Calculated properties

Task: estimate the rev-vdW-DF2 result for RuO adsorbed on Ru/Si-terminated CsCl-type RuSi(110).
Answer: d$_{min}$(Ru–Si), adsorbate Ru to surface Si 2.35 Å, shortest Ru_ads–Ru_surf distance 2.47 Å and ruthenium–oxygen bond length in the adsorbate 1.69 Å